Q: What does one-shot HSE06 on r²SCAN+rVV10 orbitals and geometries give for a free-standing (101) slab of tetragonal (P42/nmc) HfO$_2$ with 6 cation layers (hkl for a 3.6 × 3.6 × 5.2 Å cell, adsorbate-free, 1 Hf → Mg substitution + 1 O vacancy per 45 Å² cell, Mg in cation layer 1 from the surface) (remark: not checked against measurements; includes the doped film's leaving its phase)?
A: The solution energy (taking up rock-salt MgO and giving off monoclinic HfO2) is -1.286 eV per Mg.